Mg₂HgZn₂Te₅ in I4̄m2 by LDA (remark: doubtful: it includes the strain energy of another functional's geometry) -> formation energy -0.49 eV atom⁻¹
CaNi5Se6 in C2/m by r²SCAN -> formation energy -0.48 eV atom⁻¹
Cs₂RuCl₅Br in I4mm by MS-PBEl (remark: doubtful: it includes the strain energy of another functional's geometry) -> formation energy -1.20 eV atom⁻¹
WPd₂Au in R3̄m by RPA@r²SCAN -> formation energy 0.01 eV atom⁻¹
In₈As₃Sb₅ in C222 by HSE (remark: doubtful: it includes the strain energy of another functional's geometry) -> formation energy 0.01 eV atom⁻¹
CuGa3 in Cmmm by LDA (remark: doubtful: it includes the strain energy of another functional's geometry) -> formation energy 0.09 eV atom⁻¹
Al2Cu in I4/mmm by HSE -> formation energy -0.09 eV atom⁻¹ [experimental value: Al2Cu (θ, I4/mcm): formation enthalpy -40.2 kJ/mol]
Ba2ZnMg in Imm2 by PET-OMat-S (machine-learned potential) -> formation energy -0.07 eV atom⁻¹